Computed values

Calculations on Tl-doped Si3Ge (P-4m2, 1.5×10²¹ cm⁻³, 12.5% of Ge sites substituted) (ordered-alloy model without spin-orbit coupling, periodic arrangement of neutral dopant atoms, undoped bulk r2SCAN cell dimensions) with HSE06 on r2SCAN geometries (remark: this method missed its lab check) yield an optical effective mass (undoped host with as many holes in rigid bands) of 0.375 m_e and a unscreened plasma energy (undoped host with as many holes in rigid bands) of 2.36 eV.
With TASK on r2SCAN geometries, we obtain for Si-doped InAlP2 (P-4m2, 1.4×10²¹ cm⁻³, 12.5% of Al sites substituted) (ordered-alloy model without spin-orbit coupling, periodic arrangement of neutral dopant atoms, undoped bulk r2SCAN cell dimensions) (remark: the same calculation in HSE06 missed its lab check) an optical effective mass (undoped host with as many electrons in rigid bands) of 0.455 m_e and a unscreened plasma energy (undoped host with as many electrons in rigid bands) of 2.03 eV.
With TASK on r2SCAN geometries, we obtain for GaAlAs2 (P-4m2) with Si on 6.25% of the As sites (1.4×10²¹ cm⁻³) (ordered alloy, periodic array of neutral dopants, at the undoped r2SCAN lattice, no spin-orbit coupling) (remark: the same calculation in HSE06 missed its lab check) an optical effective mass (undoped host with as many holes in rigid bands) of 0.503 m_e and a unscreened plasma energy (undoped host with as many holes in rigid bands) of 1.94 eV.
Calculations on cubic BN (F-43m) with C on 3.12% of the N sites (2.7×10²¹ cm⁻³) (periodic array of neutral dopants, at the undoped r2SCAN lattice, site symmetry -43m, no spin-orbit coupling) with r2SCAN (remark: the same calculation in HSE06 missed its lab check; another form is close in energy, and other methods may prefer it) yield an optical effective mass (undoped host with as many holes in rigid bands) of 0.725 m_e and a unscreened plasma energy (undoped host with as many holes in rigid bands) of 2.25 eV.
With LAK on r2SCAN+rVV10 geometries, we obtain for MoS2 (2H polytype, P63/mmc) containing 7.7×10²⁰ Re atoms per cm³ on 4.17% of its Mo lattice sites (layered bulk, periodic dopants (q = 0), undoped r2SCAN+rVV10 cell, w/o SOC) (remark: the same calculation in HSE06 missed its lab check; the sampled k-points may miss some valleys) an optical effective mass (undoped host with as many electrons in jellium) of 0.730 m_e and a unscreened plasma energy (undoped host with as many electrons in jellium) of 1.21 eV.
Calculations on BAs (F-43m) with Si on 3.12% of the B sites (1.1×10²¹ cm⁻³) (periodic array of neutral dopants, at the undoped r2SCAN lattice, no spin-orbit coupling) with TASK on r2SCAN geometries (remark: the same calculation in HSE06 missed its lab check) yield an optical effective mass (undoped host with as many electrons in rigid bands) of 0.347 m_e and a unscreened plasma energy (undoped host with as many electrons in rigid bands) of 2.13 eV.